Computed values

We ran r2SCAN+rVV10 on the SrO-terminated, hydroxylated and reconstructed tetragonal SrTiO3(001) surface with two-Sr-bridging OH and lattice OH, after uptake of 5.0 HCl per nm² (1.21 nm² cell) (remark: a rebuilt layer, which a real surface needn't reach; from a provisional projection) and found that its mean Cl-Sr ICOHP (added Cl bonded to 3 Sr) is -0.99 eV and its mean Cl-Sr bond order ICOBI (added Cl bonded to 3 Sr) is 0.14.